Computed values

rhombohedral AlO₃Ti (R3c); MACE-MPA-0 (machine-learned potential) (remark: without LO-TO splitting); highest phonon wavenumber at q = 0 (without LO–TO splitting) 678 cm^-1
RbAu (Pm-3m), +2.25% biaxial strain in the (001) plane; DFT (PBE) (remark: without LO-TO splitting); highest phonon wavenumber at q = 0 (without LO–TO splitting) 56 cm^-1
Zn$_{2}$SnGeO$_{6}$ (R3), -1.5% biaxial strain in the (10-10) plane; SevenNet-0 (machine-learned potential); volume per atom 11 Å^3/atom
InGa$_{5}$P$_{6}$ (Cm), -1.5% biaxial strain in the (001) plane; PBE0@PBE; theoretical minimum direct energy gap 2.676 eV
NaIn$_{2}$ (I4/mmm); DFT (PBEsol); near-Fermi-level density of states (DOS, window half-width ≈ 0.2 eV) 0.322 states/eV per atom; ⟨v$_{F}$⟩ 9.167 10⁵ m/s
W$_{2}$Pt (Fm-3m), on the lattice of W2Ni; r2SCAN+rVV10; near-Fermi-level density of states (DOS, window half-width ≈ 0.2 eV) 0.864 states/eV per atom; ⟨v$_{F}$⟩ 5.680 10⁵ m/s
edgarbaileyite (Hg$_{6}$Si$_{2}$O$_{7}$), -0.5% uniaxial strain along [010]; DFT (PBEsol); d$_{max}$ from Si to its first coordination shell 1.654 angstrom
Al$_{2}$NP (P3m1), +2.4% biaxial strain in the (0001) plane; DFT (PBE); frequency of the lowest Γ-point optical mode (negative values denote imaginary frequencies) 143.6 cm^-1
orthorhombic MoO₈TiV₂ (Cmmm); DFT (PBE); heat of formation -2.4 eV/atom
Ba$_{2}$SbI (P4/mmm), +2.4% biaxial strain in the (001) plane, other dimensions held; DFT (PBE) (remark: doubtful); near-Fermi-level density of states (DOS, window half-width ≈ 0.2 eV) 0.126 states/eV per atom
ordered Si$_{2.5}$Ge$_{0.5}$N$_{4}$ (Pm); DFT (PBEsol); direction-averaged hole mass m$_{h}$ (harmonic mean) 1.066 m0
trigonal C₃TaWZr (P3m1); DFT-LDA; theoretical band gap E$_{g}$ 0.0 eV
ordered ZnS$_{0.5}$Se$_{0.5}$ (P3m1), +1% uniaxial strain along [11-20]; DFT (r2SCAN); theoretical minimum direct energy gap 1.899 eV
FeMnSSe (R3m), -1.2% biaxial strain in the (10-10) plane; vdW-DF; net spin moment 1.2 μB per atom
ordered Ge$_{0.5}$Si$_{0.5}$O$_{2}$ (Cmmm), +2% biaxial strain in the (001) plane; HSE06@PBE; theoretical minimum direct energy gap 4.784 eV
CrOCl, sheet; DFT (PBEsol) (remark: without LO-TO splitting); highest phonon wavenumber at q = 0 (without LO–TO splitting) 605 cm^-1